DFT results

## Aurivillius-phase Ta2Bi2SrO9 [Cmc2_1], substitutional calcium impurity at the bismuth site
HSE06 results
shortest Ca–O separation, defect charge +1: 2.26 angstrom
displacement of Ca from the lattice site in charge state +1: 0.49 angstrom
shortest Ca–O separation, defect charge -1: 2.31 angstrom
displacement of Ca from the lattice site in charge state -1: 0.02 angstrom

## Al2MgO4 spinel [Fd-3m], substitutional calcium impurity at the aluminum site
DD-RSH-CAM results
shortest Ca–O separation, defect charge +1: 2.13 angstrom
displacement of Ca from the lattice site in charge state +1: 0.04 angstrom
shortest Ca–O separation, defect charge 0: 2.14 angstrom
displacement of Ca from the lattice site in charge state 0: 0.04 angstrom
shortest Ca–O separation, defect charge -1: 2.19 angstrom
displacement of Ca from the lattice site in charge state -1: 0.00 angstrom

## HfZrO4 [P-1], Ca on Hf's site, an ordered alloy
DD-RSH-CAM results
remark: this charge state isn't settled
shortest Ca–O separation, defect charge -2: 2.20 angstrom
displacement of Ca from the lattice site in charge state -2: 0.06 angstrom

## ZrSiO4 [I4_1/amd], substitutional calcium impurity at the zirconium site
DD-RSH-CAM results
shortest Ca–O separation, defect charge 0: 2.18 angstrom
displacement of Ca from the lattice site in charge state 0: 0.21 angstrom
shortest Ca–O separation, defect charge -1: 2.19 angstrom
displacement of Ca from the lattice site in charge state -1: 0.10 angstrom
shortest Ca–O separation, defect charge -2: 2.27 angstrom
displacement of Ca from the lattice site in charge state -2: 0.00 angstrom